First-principles data

crystal  space group  functional  net magnetic moment μ [μ_B/atom]
trigonal SrSn4O9  P321  HSE06 hybrid DFT  0.00
orthorhombic Pd8InBi2  Immm  r2SCAN meta-GGA  0.00